Calculated properties

Q: What does r²SCAN give for LiB6 (lithium hexaboride) in Cmmm, No. 65?
A: The net magnetic moment is 0.0 μB per atom.

Task: estimate the r²SCAN result for ScAlB4 in P6/mmm, No. 191.
Answer: net magnetic moment 0.0 μB per atom

Task: estimate the r²SCAN result for TlLa2IO8 in C2/m, No. 12.
Answer: net magnetic moment 0.0 μB per atom

Q: What does r²SCAN+rVV10 give for Cs2CdH4 in I-4m2, No. 119?
A: The net magnetic moment is 0.0 μB per atom.

Q: What does r²SCAN+rVV10 give for Y5Ir3 in P63/mcm, No. 193?
A: The net magnetic moment is 0.0 μB per atom.

Q: What does HSE06 give for FrLaO2 in P4/nmm?
A: The net magnetic moment is 0.0 μB per atom.

Q: What does r²SCAN give for HgSCN in Pnnm?
A: The net magnetic moment is 0.0 μB per atom.

Q: What does r²SCAN give for CaAu2Si2 in I4/mmm?
A: The net magnetic moment is 0.0 μB per atom.

Q: What does r²SCAN give for NaBa2LuF8 in Cm?
A: The net magnetic moment is 0.0 μB per atom.

Q: What does optB86b-vdW give for MgAl2As2Se4 in P-3m1?
A: The net magnetic moment is 0.0 μB per atom.

Task: estimate the r²SCAN result for Ga2O3 (gallium(III) oxide) in P1, No. 1.
Answer: net magnetic moment 0.0 μB per atom

Q: What does r²SCAN give for RbLiMoO4 (rubidium lithium molybdate) in Pc, No. 7?
A: The net magnetic moment is 0.0 μB per atom.